DFT results

3R-copper aluminum dioxide, point defect Sb_Cu, 1 in 13 / vdW-DF-cx (remark: doubtful: it includes the strain energy of another functional's geometry) / ΔE_sub: 1.08 eV
ordered Hf0.5Ti0.5NbO4 (space group Pmm2), point defect Ti_Nb× (site 1 of 2), 24-atom cell / rMS-RPBEl / electronic DOS in a window of about ±0.4 eV centered on the Fermi energy: 0.195 states/eV per atom